r²SCAN+rVV10 predicts that the reaction B-O + H2O → B-OH + H-O of one molecule with one B-O bond in borophosphosilicate glass with three B and two P to 14 Si (modelled as Si28B6P4O75) (at one 1.36 Å bond picked for a low transition state, with the attacked B bonded to 3 O, and the leaving O to 1 B and 1 Si at an angle of 160° to the bond) (remark: the glass is a bond-switching model) has a calculated zone-center band gap of the bare supercell before adding the molecule of 5.61 eV, a calculated band gap Eg of the simulation cell (Γ point, pre-reactive complex) of 5.57 eV, a calculated transition-state band gap at Γ of 5.59 eV and a calculated cell bandgap at the Γ point after the reaction of 5.80 eV.